DFT results

ZnMgO₂ (P3m1), +1% uniaxial deformation along [0001]
functional: DFT-PBEsol
strain-induced change in total energy: 0.292 meV/atom
uniaxial stress σ (positive in tension): 1.176 GPa

AlTi₆SiC₄ (P6̄m2), (0001) in-plane biaxial strain of +3%
functional: PET-OMat-S (machine-learned potential)
cell volume per atom: 13.0 A^3/atom

V₂TiWO₈ (C2/m), +1.5% uniaxial deformation along [100]
functional: DFT-PBE
DOS near E_F (about ±0.4 eV): 0.512 states/eV per atom
spin polarization near E_F: 72.95 %
maximum local spin moment: 1.501 Bohr magnetons
strain-induced change in total energy: 1.022 meV/atom
uniaxial stress σ (positive in tension): 2.244 GPa

Zr₂SSe₃ (P3m1)
functional: GW (G₀W₀@PBE)
computed smallest valence-to-conduction band gap at the same k-point: 1.571 eV